Calculated properties

W2As3 (space group C2/m), r2SCAN structure, axes b < c < a
functional: r²SCAN + Boltzmann transport with a constant mean free path
remark: not checked against measurements
transverse orbital magnetoresistance Δρ/ρ (averaged over three axes, with field times mean free path at 100 T nm): 2.2 %
transverse orbital magnetoresistance Δρ/ρ (averaged over three axes, with field times mean free path at 1000 T nm): 74 %
longitudinal orbital magnetoresistance Δρ/ρ (averaged over three axes, with field times mean free path at 100 T nm): 1.2 %
longitudinal orbital magnetoresistance Δρ/ρ (averaged over three axes, with field times mean free path at 1000 T nm): 31 %

LaMg2Pd (space group Cmcm, No. 63), r2SCAN cell and atomic positions, with b > c > a
functional: HSE06 + Boltzmann transport with a constant mean free path
remark: not checked against measurements
transverse orbital magnetoresistance Δρ/ρ (averaged over three axes, with field times mean free path at 100 T nm): 4.2 %
transverse orbital magnetoresistance Δρ/ρ (averaged over three axes, with field times mean free path at 1000 T nm): 95 %
longitudinal orbital magnetoresistance Δρ/ρ (averaged over three axes, with field times mean free path at 100 T nm): 2.3 %
longitudinal orbital magnetoresistance Δρ/ρ (averaged over three axes, with field times mean free path at 1000 T nm): 32 %

Rh8Zn5B4 (space group Cmmm, No. 65), relaxed using the r2SCAN functional, c the shortest axis and b the longest
functional: r²SCAN + Boltzmann transport with a constant mean free path
remark: not checked against measurements
transverse orbital magnetoresistance Δρ/ρ (averaged over three axes, with field times mean free path at 100 T nm): 2.9 %
transverse orbital magnetoresistance Δρ/ρ (averaged over three axes, with field times mean free path at 1000 T nm): 69 %
longitudinal orbital magnetoresistance Δρ/ρ (averaged over three axes, with field times mean free path at 100 T nm): 1.5 %
longitudinal orbital magnetoresistance Δρ/ρ (averaged over three axes, with field times mean free path at 1000 T nm): 26 %

HfAs2 (space group Pnma, No. 62), r2SCAN-optimized geometry with lattice parameters b < a < c
functional: PBEsol + Boltzmann transport with a constant mean free path
remark: not checked against measurements
transverse orbital magnetoresistance Δρ/ρ (averaged over three axes, with field times mean free path at 100 T nm): 3.7 %
transverse orbital magnetoresistance Δρ/ρ (averaged over three axes, with field times mean free path at 1000 T nm): 130 %
longitudinal orbital magnetoresistance Δρ/ρ (averaged over three axes, with field times mean free path at 100 T nm): 1.4 %
longitudinal orbital magnetoresistance Δρ/ρ (averaged over three axes, with field times mean free path at 1000 T nm): 22 %

FeAl6 (space group Cmcm, No. 63), r2SCAN-optimized geometry with lattice parameters b < a < c
functional: PBEsol + Boltzmann transport with a constant mean free path
remark: not checked against measurements
transverse orbital magnetoresistance Δρ/ρ (averaged over three axes, with field times mean free path at 100 T nm): 3.0 %
transverse orbital magnetoresistance Δρ/ρ (averaged over three axes, with field times mean free path at 1000 T nm): 83 %
longitudinal orbital magnetoresistance Δρ/ρ (averaged over three axes, with field times mean free path at 100 T nm): 1.6 %
longitudinal orbital magnetoresistance Δρ/ρ (averaged over three axes, with field times mean free path at 1000 T nm): 21 %

cubic Laves phase YIr2, r2SCAN-relaxed structure
functional: r²SCAN + spin-orbit coupling + Boltzmann transport with a constant mean free path
remark: not checked against measurements
transverse orbital magnetoresistance Δρ/ρ (averaged over three axes, with field times mean free path at 100 T nm): 2.3 %
transverse orbital magnetoresistance Δρ/ρ (averaged over three axes, with field times mean free path at 1000 T nm): 62 %
longitudinal orbital magnetoresistance Δρ/ρ (averaged over three axes, with field times mean free path at 100 T nm): 0.65 %
longitudinal orbital magnetoresistance Δρ/ρ (averaged over three axes, with field times mean free path at 1000 T nm): 11 %

L12 ZrPt3, r2SCAN-relaxed structure
functional: HSE06 + Boltzmann transport with a constant mean free path
remark: not checked against measurements
transverse orbital magnetoresistance Δρ/ρ (averaged over three axes, with field times mean free path at 100 T nm): 0.94 %
transverse orbital magnetoresistance Δρ/ρ (averaged over three axes, with field times mean free path at 1000 T nm): 54 %
longitudinal orbital magnetoresistance Δρ/ρ (averaged over three axes, with field times mean free path at 100 T nm): 0.038 %
longitudinal orbital magnetoresistance Δρ/ρ (averaged over three axes, with field times mean free path at 1000 T nm): 0.29 %

MoAl12 (space group Im-3, No. 204), r2SCAN-relaxed structure
functional: r²SCAN + Boltzmann transport with a constant mean free path
remark: not checked against measurements
transverse orbital magnetoresistance Δρ/ρ (averaged over three axes, with field times mean free path at 100 T nm): 4.0 %
transverse orbital magnetoresistance Δρ/ρ (averaged over three axes, with field times mean free path at 1000 T nm): 100 %
longitudinal orbital magnetoresistance Δρ/ρ (averaged over three axes, with field times mean free path at 100 T nm): 2.3 %
longitudinal orbital magnetoresistance Δρ/ρ (averaged over three axes, with field times mean free path at 1000 T nm): 38 %

Heusler LuNi2Sn (space group Fm-3m, No. 225), r2SCAN-relaxed structure
functional: r²SCAN + Boltzmann transport with a constant mean free path
remark: not checked against measurements
transverse orbital magnetoresistance Δρ/ρ (averaged over three axes, with field times mean free path at 100 T nm): 1.6 %
transverse orbital magnetoresistance Δρ/ρ (averaged over three axes, with field times mean free path at 1000 T nm): 38 %
longitudinal orbital magnetoresistance Δρ/ρ (averaged over three axes, with field times mean free path at 100 T nm): 0.92 %
longitudinal orbital magnetoresistance Δρ/ρ (averaged over three axes, with field times mean free path at 1000 T nm): 17 %

MoSi2-type Zr2Pd (space group I4/mmm), r2SCAN structure
functional: r²SCAN + spin-orbit coupling + Boltzmann transport with a constant mean free path
remark: not checked against measurements
transverse orbital magnetoresistance Δρ/ρ (averaged over three axes, with field times mean free path at 100 T nm): 0.64 %
transverse orbital magnetoresistance Δρ/ρ (averaged over three axes, with field times mean free path at 1000 T nm): 24 %
longitudinal orbital magnetoresistance Δρ/ρ (averaged over three axes, with field times mean free path at 100 T nm): 0.32 %
longitudinal orbital magnetoresistance Δρ/ρ (averaged over three axes, with field times mean free path at 1000 T nm): 13 %

Na3Pt4Ge4 (space group I-43m, No. 217), r2SCAN-relaxed structure
functional: r²SCAN + spin-orbit coupling + Boltzmann transport with a constant mean free path
remark: not checked against measurements
transverse orbital magnetoresistance Δρ/ρ (averaged over three axes, with field times mean free path at 100 T nm): 2.2 %
transverse orbital magnetoresistance Δρ/ρ (averaged over three axes, with field times mean free path at 1000 T nm): 35 %
longitudinal orbital magnetoresistance Δρ/ρ (averaged over three axes, with field times mean free path at 100 T nm): 1.3 %
longitudinal orbital magnetoresistance Δρ/ρ (averaged over three axes, with field times mean free path at 1000 T nm): 18 %

Lu2CoGa8 (space group P4/mmm, No. 123), r2SCAN-relaxed structure
functional: HSE06 + Boltzmann transport with a constant mean free path
remark: not checked against measurements
transverse orbital magnetoresistance Δρ/ρ (averaged over three axes, with field times mean free path at 100 T nm): 2.6 %
transverse orbital magnetoresistance Δρ/ρ (averaged over three axes, with field times mean free path at 1000 T nm): 55 %
longitudinal orbital magnetoresistance Δρ/ρ (averaged over three axes, with field times mean free path at 100 T nm): 1.1 %
longitudinal orbital magnetoresistance Δρ/ρ (averaged over three axes, with field times mean free path at 1000 T nm): 11 %